DFT results

Compound  Space group  Method  Result
Ac₂RuO₆  #14  r2SCAN  sizes of spin moments (with spin-orbit coupling, Ru) 1.01 μB; net spin moment (with spin-orbit coupling) 1.99 μB per formula unit
Ir₃AuBi₈  #148  r²SCAN+rVV10  shear modulus 27.1 GPa; Young's modulus 74.3 GPa; Poisson ratio 0.37; density 13.4 g/cm³; hydrostatic bulk modulus 94.2 GPa; universal anisotropy index 0.45